DFT results

compound	symmetry	case	functional	remark	result	experiment
Na2Sb2TeSe3	Pm	-3% biaxial strain in the (001) plane	DFT-PBEsol	-	volume per atom 25.8 Å3/atom	-
LaPdAl3	I4mm	-	DFT-r2SCAN	-	volume per atom 20.4 Å3/atom	-
RuCuHg2	P4/mmm	-	DFT-PBE	-	E_f 0.45 eV atom⁻¹	-
Ag2PdBr4	P4/mmm	-	PET-OMAD-S (machine-learned potential)	without LO-TO splitting	ω_max(Γ) 272 cm⁻¹	-
mercuric sulfate	F-43m	-	DFT-PBEsol	doubtful: the cell is unstable against strain in DFT	elastic stiffness coefficient c11 53.31 GPa; elastic stiffness coefficient c12 57.60 GPa; elastic stiffness coefficient c44 -11.73 GPa	-
Li2NiHfS4	P2/m	-	DFT-PBEsol	-	ρ_calc 4.810 g/cm³; average nearest-neighbor distance 2.375 angstrom; a-axis lattice constant 6.165 angstrom; b 3.435 angstrom; c lattice constant 6.245 angstrom; cell angle beta (conventional cell) 98.08 degrees	-
Ba2ZrTiO6	Fm-3m	at 6 GPa	rigid-ion Morse (force field)	doubtful	enthalpy relative to the Pmm2 phase -22.46 meV per atom	-
SnTiO2Te	Pmm2	-	DFT (LDA)	-	ρ_calc 5.679 g/cm³; average nearest-neighbor distance 2.183 angstrom; a-axis lattice constant 3.655 angstrom; b 4.921 angstrom; average Te-site bond length (4 nearest neighbors) 2.808 angstrom	-
K2Tl3FeO4	Ibam	-	PBE+U	-	largest atomic spin magnetic moment 4.120 Bohr magnetons	-
NiIn	P3m1	on the lattice of AgIn	DFT-PBE	doubtful	electronic DOS in a window of about ±0.2 eV centered on the Fermi energy 1.185 states/eV per atom; Fermi velocity averaged over the Fermi surface 2.364 10⁵ m/s	-
tetragonal Nb4N3	-	-1.2% biaxial strain in the (001) plane	DFT-PBEsol	-	lattice strain perpendicular to the (001) planes 0.528 %	-
NaSr3BiO6	R-3c	+1.2% uniaxial strain along [1-100]	DFT-PBE	-	⟨ε_⊥⟩ -0.315 %	-
NbW	I41/amd	-	DFT (LDA)	-	calculated E_g 0.00 eV	-
NaAuZnO2	I4mm	at 7.5 GPa	DFT-PBEsol	-	volume per atom 12.9 Å3/atom	-
Fe5Co	P-3m1	-0.8% biaxial strain in the (0001) plane	DFT-PBE	-	total magnetic moment per atom 1.49 μB/atom	-
Bi2FeAlO6	R-3	+1% biaxial strain in the (0001) plane	DFT-PBE	doubtful	hole eff. mass (directional harmonic avg.) 2.615 m0	-
rock-salt zinc(II) sulfide	Fm-3m	-	DFT (LDA)	-	Fermi velocity averaged over the Fermi surface 4.242 10⁵ m/s	-
CdMn5Te6	C2/m	-	DFT (LDA)	-	total magnetic moment per atom 1.59 μB/atom	-
Mg10TlIn	C2	-3.6% biaxial strain in the (001) plane	DFT-PBEsol	doubtful	E_strain 13.15 meV per atom	-
BiAsSe4	I41/a	-	DFT-r2SCAN	-	electronic DOS in a window of about ±0.4 eV centered on the Fermi energy 0.416 states/eV per atom	-
MgZnO2	P-4m2	+1% biaxial strain in the (001) plane	DFT-PBE	-	lattice strain perpendicular to the (001) planes -1.555 %	-
skutterudite SrOs4Sb12	-	-	PET-OMAD-S (machine-learned potential)	without LO-TO splitting	ω_max(Γ) 195 cm⁻¹	-
Sc4InBN6	Cm	-	PET-OMAD-S (machine-learned potential)	-	min. optical phonon freq. at Γ (imag. as negative) -386.3 cm⁻¹	-
LiCa2In	Fm-3m	-	DFT-PBEsol	-	electronic DOS in a window of about ±0.2 eV centered on the Fermi energy 0.542 states/eV per atom; Fermi velocity averaged over the Fermi surface 3.489 10⁵ m/s; shear modulus (VRH average) 21.32 GPa; aggregate Young's modulus Y (VRH) 51.76 GPa; elastic stiffness coefficient c11 45.92 GPa; elastic stiffness coefficient c12 22.33 GPa	-
Sr2SBr2	Ibam	-	DFT (LDA)	doubtful: it relaxed to a cell whose proportions differ from the given one's by over 8%	volume per atom 31.0 Å3/atom	-
Hf3ZrSe8	-	2D form, +3% uniaxial strain along a shortest lattice vector	HSE03	-	calculated E_g^dir 1.113 eV	-
CuFeSeTe	Pmm2	-0.8% biaxial strain in the (001) plane	rev-vdW-DF2	-	total magnetic moment per atom 0.00 μB/atom	-
cubic aluminum arsenide	-	-	DFT-PBE	-	⟨ε_∞⟩ 9.562	electronic permittivity = 8.16 (zincblende)
Mg7SeTe6	R-3m	+1.2% biaxial strain in the (0001) plane	DFT-PBE	-	conduction-band effective mass 0.22 m0	-
VNbO5	Pm	-	DFT-PBEsol	doubtful	conduction-band effective mass 1.00 m0	-
Cs5RbBr6	P2/m	-	DFT-PBE	-	a-axis lattice constant 9.753 angstrom; b 4.360 angstrom; c lattice constant 12.34 angstrom; ρ_calc 4.101 g/cm³; average nearest-neighbor distance 3.745 angstrom; cell angle beta (conventional cell) 108.4 degrees	-
8H-SiC	P63mc	+1.6% biaxial strain in the (0001) plane	DFT-PBE	-	a-axis lattice constant 3.150 angstrom; c lattice constant 20.21 angstrom; ρ_calc 3.067 g/cm³; average nearest-neighbor distance 1.905 angstrom; shortest Si–neighbor distance in the first coordination shell 1.903 angstrom; longest center-to-vertex distance in the Si coordination polyhedron 1.923 angstrom	unstrained SiC (8H, P63mc): a = 3.079, c = 20.147 Å (300 K); unstrained SiC (phase not stated): density = 3180 kg/m³